DFT results

Compound & Case & Functional & Remark & Result \\
\hline
otherwise bare Ge(001)-(2×1) & reaction Al(CH3)2* → AlCH3* + CH3* (decomposition of an adsorbed fragment; the group's CH3 moves to a surface Ge atom that is three or more bonds from its site, and its Al atom bonds to a surface Ge atom that is two bonds from its site) at the two atoms of one dimer (Ge-Al(CH3)2 and Ge-CH3), periodic surface cell, 2.56 nm² & r2SCAN+rVV10 & not checked against measurements; a state with two lone dangling bonds may have a lower, spin-polarized form & reaction energy -0.21 eV \\
SiH3Cl* → SiH2Cl* + H* on Co/Si-terminated CoSi(100) with 3.2 Me-amd per nm² & 1.56 nm² cell, Me-amd: N,N'-dimethylacetamidinate & r2SCAN+rVV10//rev-vdW-DF2 & not checked against measurements; the surface itself rearranges; the layer rearranges into a higher form than its reference, and a lower one may exist; it may split as it lands; the layer rearranges into a lower form than its reference; the layer has a lower arrangement that the search missed; the slab's lower magnetic state isn't used & reaction energy (each species adsorbed separately) -0.65 eV \\
organosilicate glass (SiCOH) in porous form (methyl:Si = 2:3, cell formula Si27C18O45H54) & reaction Si-CH3 + CH3OH → Si-OCH3 + CH4 of one molecule with one Si-CH3 bond, one typical bond, r = 1.84 Å, θ(Si–C–X) = 109°/111°/112°, nearest neighbors of attacked Si: 3 O and 1 C, of leaving C: 3 H and 1 Si & r2SCAN on r2SCAN+rVV10 geometries & the same calculation in r2SCAN+rVV10 missed its lab check on reaction energies; the glass is a bond-switching model & reaction energy (from the free gas and the empty glass, with the by-product removed to the gas, negative if favourable) -1.21 eV \\
β-phase Si3N4 (0001) surface functionalized with NH2 at 6.0 groups/nm² and NH at 6.0 groups/nm² & etch step (*N)2SiF2 + CHF3(g) → (*N)SiF3 + *N(CHF2) (CHF3 breaking the Si-N back bond; once the site has reacted with 1 HF; the site also has a dative bond to *NH2), supercell cross-section 1.50 nm² & HSE06-D3(BJ)//r2SCAN+rVV10 & not checked against measurements; other bonds change too & reaction energy (from the separated reactants to the product, at the best site found) 0.09 eV \\
loss of one F atom from adsorbed SiHF2 to the Pt(111) surface, leaving SiHF* and F* & - & RPBE//rev-vdW-DF2 & not checked against measurements & reaction energy (each species adsorbed separately) 1.57 eV \\
surface reaction NH3* → NH2* + H* on CsCl-type RuSi (110), Ru/Si-terminated, carrying 6.2 N per nm² beforehand & cell cross-section 0.97 nm^2 & RPBE//rev-vdW-DF2 & not checked against measurements; the surface itself rearranges; an adsorbed state may be short-lived & reaction energy (each species adsorbed separately) 0.73 eV \\
loss of one F atom from adsorbed OCFO to the Cu(111) surface, leaving CO2* and F* & - & optB88-vdW//rev-vdW-DF2 & not checked against measurements & reaction energy (each species adsorbed separately) -0.19 eV \\
fluorinated monoclinic HfO2(-111), with 18.3 F per nm² & ligand transfer F* + PCl3 → Cl* + PFCl2, which hands Cl to a top Hf atom (originally bonded to 5 F and 3 O), 1.31 nm² cell & ωB97M-V//r2SCAN+rVV10 & not checked against measurements; other bonds change too; the product has a lower form; the starting site has a lower form; the surface is metastable, as it has a lower form & reaction energy (from the separated reactants to the separated products) 0.87 eV; desorption energy of the gaseous product 0.89 eV \\
reaction CH3CH2OH* → CH3CH2O* + H* on Ru(0001) precovered with 1.3 COD per nm² & 1.59 nm² cell, cod: 1,5-cyclooctadiene & r2SCAN+rVV10//rev-vdW-DF2 & not checked against measurements & reaction energy (each species adsorbed separately) -0.83 eV \\
CH3CHCH(ads) → CH3CCH(ads) + H(ads) on Al-terminated Ni2Al3(10-11) & - & optB88-vdW//rev-vdW-DF2 & not checked against measurements & reaction energy (each species adsorbed separately) -0.39 eV \\
surface reaction CH3CH2I_ads → C2H5_ads + I_ads on Mo(110) with 10.7 × 10¹⁴ cm⁻² of preadsorbed F & cell cross-section 1.12 nm^2 & optB88-vdW//rev-vdW-DF2 & not checked against measurements; the layer rearranges into a higher form than its reference, and a lower one may exist; the layer has a lower arrangement that the search missed & reaction energy (each species adsorbed separately) -1.48 eV \\
SiH4* dissociation into SiH3* and H* on Si-terminated NbSi2(10-12) with 5.2 preadsorbed I atoms per nm² & cell cross-section 1.53 nm^2 & RPBE//rev-vdW-DF2 & not checked against measurements; the layer rearranges into a higher form than its reference, and a lower one may exist; an adsorbed state may be short-lived & reaction energy (each species adsorbed separately) -0.60 eV \\
hydroxylated α-Al2O3(0001) with 15.3 bridging OH/nm² & reaction O-H* + O-BCl2* → (O)2BCl* + HCl (later ligand exchange; following O-H* + BCl3 → O-BCl2* + HCl; the grafted B is bonded to one O of the surface), periodic surface cell, 1.37 nm² & ωB97M-V//r2SCAN+rVV10 & not checked against measurements & reaction energy (to the separated products, at the best site found) -0.17 eV \\
SrTiO3 with an amorphous structure & reaction Ti-O + NH3 → Ti-NH2 + H-O of one molecule with one Ti-O bond, for cleavage of one typical 1.83 Å bond between the Ti under attack (bound to 5 O) and the departing O (bound to 2 Ti and 2 Sr, at 90°, 94° and 129° to that bond) & r2SCAN+rVV10 & this method missed its lab check on reaction energies; a learned potential made the glass; other bonds change too; the search is unsure in glasses with a metal; the attacked bond doesn't fully break & reaction energy (from the free gas and the empty glass, negative if favourable) 1.02 eV \\
GeS2 with an amorphous structure & reaction Ge-S + NH3 → Ge-NH2 + H-S of one molecule with one Ge-S bond, for one 2.42 Å Ge–S bond selected for low product energy, attacked Ge coordinated by 2 S, leaving S by 2 Ge, Ge–S–Ge angle 89° & r2SCAN+rVV10 & this method missed its lab check on reaction energies; a learned potential made the glass; other bonds change too; includes a lasting rearrangement of the glass; the search may have missed a lower form & reaction energy (from the free gas and the empty glass, negative if favourable) -0.09 eV \\
amorphous SiO_x network with stoichiometry x = 1.5 (represented by Si44O66) & reaction Si-O + HCl → Si-Cl + H-O of one molecule with one Si-O bond, cleavage of one 1.66 Å bond selected for a low-lying TS, attacked Si coordinated to 2 O and 2 Si, departing O to 2 Si, bond angle 145° at that O & PBE0-D3(BJ) on r2SCAN+rVV10 geometries & the same calculation in r2SCAN+rVV10 missed its lab check on reaction energies; the glass is a bond-switching model & reaction energy (from the free gas and the empty glass, negative if favourable) -0.08 eV \\
reaction Al(N(CH3)2)Cl* → AlCl* + N(CH3)2* on Al/Cu-terminated η2-CuAl(001) (axes b < c < a) & - & optB88-vdW//rev-vdW-DF2 & this method puts whole depositions too far uphill & reaction energy (each species adsorbed separately) 0.57 eV \\
bond-breaking step that turns adsorbed Al(CH3)2Cl2 into adsorbed Al(CH3)2Cl plus chlorine adatom on Al/Ru-terminated RuAl(110) & - & rev-vdW-DF2 & this method puts whole depositions too far uphill; a bond is so stretched that an adsorbate may be little more than its pieces & reaction energy (each species adsorbed separately) -0.31 eV \\
AlH2(ads) → AlH(ads) + H(ads) on Al-terminated NiAl(100) & - & rev-vdW-DF2 & this method puts whole depositions too far uphill & reaction energy (each species adsorbed separately) -0.29 eV \\
decomposition SiH3CH3* → CH3* + SiH3* at 0.6 iPr-dad nm⁻² precoverage on Ni/Si-terminated NiSi(111) & 1.54 nm² cell, iPr-dad: 1,4-diisopropyl-1,4-diazabutadiene & rev-vdW-DF2 & not checked against measurements; an adsorbed state may be short-lived & reaction energy (each species adsorbed separately) -1.21 eV \\
borosilicate glass with four B to 15 Si (modelled as Si30B8O72) & reaction Si-O + NH3 → Si-NH2 + H-O of one molecule with one Si-O bond, at one 1.61 Å bond picked as typical, with the attacked Si bonded to 4 O, and the leaving O to 2 Si at an angle of 153° to the bond & PBE0-D3(BJ) on r2SCAN+rVV10 geometries & the same calculation in r2SCAN+rVV10 missed its lab check on reaction energies; the glass is a bond-switching model & reaction energy (from the free gas and the empty glass, negative if favourable) 0.87 eV \\
MgF2(110) surface & ligand transfer F* + Ga(CH3)3 → CH3* + GaF(CH3)2, which hands CH3 to a top Mg atom (originally bonded to 5 F), 1.58 nm^2 surface supercell & rev-vdW-DF2//r2SCAN+rVV10 & not checked against measurements; the ligand ends on another atom & reaction energy (from the separated reactants to the separated products) 1.60 eV \\
surface reaction N2H4* + F* ⟶ NH2NH* + HF* on the Ir(100) slab & - & RPBE//rev-vdW-DF2 & not checked against measurements & reaction energy (each species adsorbed separately) -0.10 eV \\
SiH4(ads) → SiH3(ads) + H(ads) on Si-terminated CoSi2(111), PF3-precovered at 1.8 nm⁻² & cell cross-section 1.12 nm^2 & optB88-vdW//rev-vdW-DF2 & not checked against measurements & reaction energy (each species adsorbed separately) -0.66 eV \\
SnO2 with an amorphous structure & reaction Sn-O + CH3OH → Sn-OCH3 + H-O of one molecule with one Sn-O bond, mean of representative bonds, n = 3 & rev-vdW-DF2 on r2SCAN+rVV10 geometries & the same calculation in r2SCAN+rVV10 missed its lab check on reaction energies; a learned potential made the glass; the search is unsure in glasses with a metal; many such bonds gave no path; at some sites the attacked bond doesn't fully break; at some sites it includes a lasting rearrangement of the glass & reaction energy (from the free gas and the empty glass, negative if favourable) 3.33 eV \\
the reaction CHCOH* → CHCO* + H* on Rh(100) & - & rev-vdW-DF2 & not checked against measurements & reaction energy (each species adsorbed separately) 0.13 eV \\
bimolecular surface reaction of WOF4 and Si(CH3)3 adsorbates to WOF3 and SiF(CH3)3 adsorbates on the (110) face of tungsten & - & rev-vdW-DF2 & this method puts whole depositions too far uphill & reaction energy (each species adsorbed separately) -0.27 eV \\
hydrogenated amorphous SiC with 42 atomic percent hydrogen (simulated as Si40C44H60) & reaction Si-CH3 + HBr → Si-Br + CH4 of one molecule with one Si-CH3 bond, one 1.89 Å bond taken as a low-product site, its attacked Si bound to 4 C and its leaving C bound to 3 H and 1 Si at 104°, 109° and 122° to the bond & r2SCAN on r2SCAN+rVV10 geometries & the same calculation in r2SCAN+rVV10 missed its lab check on reaction energies; the glass is a bond-switching model & reaction energy (from the free gas and the empty glass, with the by-product removed to the gas, negative if favourable) -1.30 eV \\
reaction Ti(cyclo[CCHCHCHCH])Cl3* → TiCl3* + cyclo[CCHCHCHCH]* on Si/Ti-terminated C54-TiSi2(131) (axes a < b < c) & - & r2SCAN+rVV10//rev-vdW-DF2 & this method puts whole depositions too far uphill; an adsorbate's ring lies on the surface, and has nearly left its metal; close to its periodic image, so may depend on the cell's size & reaction energy (each species adsorbed separately) -1.44 eV \\
α-cristobalite SiO2(101) with 4.9 single silanols per nm² & reaction O-Mn(EtCp)* + NH3 → O-Mn(NH2)* + EtCpH (co-reactant's ligand exchange; following O-H* + Mn(EtCp)2 → O-Mn(EtCp)* + EtCpH; the grafted Mn is bonded to one O and one OH of the surface), 1.63 nm² cell & r2SCAN+rVV10 & not checked against measurements; other bonds change too & reaction energy (from the separated reactants to the separated products) -0.13 eV; reaction energy (from the separated reactants to the adsorbed products, before desorption) -1.07 eV; desorption energy of the gaseous product 0.95 eV \\
InGaZnO4 with an amorphous structure & reaction In-O + NH3 → In-NH2 + H-O of one molecule with one In-O bond, at one 2.27 Å bond picked for a low product, with the attacked In bonded to 5 O, and the leaving O to 1 Ga, 2 Zn and 1 In at angles of 90°, 95° and 118° to the bond & r2SCAN on r2SCAN+rVV10 geometries & the same calculation in r2SCAN+rVV10 missed its lab check on reaction energies; a learned potential made the glass; other bonds change too; the search is unsure in glasses with a metal; the attacked bond doesn't fully break; includes a lasting rearrangement of the glass & reaction energy (from the free gas and the empty glass, negative if favourable) 0.16 eV \\
bond-breaking step that turns adsorbed SiI4 into adsorbed SiI3 plus iodine adatom on Si/Ti-terminated Ti5Si3(0001) & - & rev-vdW-DF2 & not checked against measurements; the program warned about an electronic state & reaction energy (each species adsorbed separately) -3.53 eV \\